Computed values

When a surface O atom (bonded to 3 Zn; 2.7 Å below the adsorbate-free surface's top heavy atom) beside intact adsorbed hexafluoroacetylacetone (enol) on fluorinated wurtzite ZnO(101̄0) with 11.9 F per nm² (surface concentration Γ = 0.75 nm⁻²) is calculated with r2SCAN ΔSCF on r2SCAN+rVV10 geometries (remark: its lab check passed, but had no case like this; the surface is metastable, as it has a lower form; at best metastable, as a reacted form is lower; a bond of the surface opens), the O 1s core ionization energy (relative to the vacuum level of the surface with no adsorbate, calibrated using one experimental peak) is 536.55 eV, the E_B(O 1s) − E_B(substrate O 1s) is -0.62 eV, the initial-state contribution to the substrate-referenced oxygen 1s binding-energy shift is -0.86 eV and the screening component of the substrate-referenced oxygen 1s binding-energy shift is 0.24 eV.

We ran HSE06 ΔSCF on r2SCAN+rVV10 geometries on a surface O atom (bonded to 5 Mg, and to Si of the adsorbate; 0.2 Å above the adsorbate-free surface's top heavy atom) beside intact adsorbed Si(OEt)4 on bare (100) face of MgO (surface concentration Γ = 0.71 nm⁻²) (remark: its lab check passed, but had no case like this) and found that its O 1s core ionization energy (relative to the vacuum level of the surface with no adsorbate, calibrated using one experimental peak) is 535.53 eV and its E_B(O 1s) − E_B(substrate O 1s) is 1.84 eV.